orthorhombic Al5N3PAs in Imm2, No. 44 | HSE | calculated band gap: 0.5 eV
tetragonal Al4P3Bi in I-42m, No. 121 | DD-RSH-CAM | calculated band gap: 1.4 eV
ScHf3C2Se2 in P3m1, on the lattice of ScHf3C2S2 | GGA-PBEsol | calculated band gap: 0.0 eV
tetragonal In5GaSe8 in I-4, No. 82, in the unit cell of In5GaS8 | HSE | calculated band gap: 0.0 eV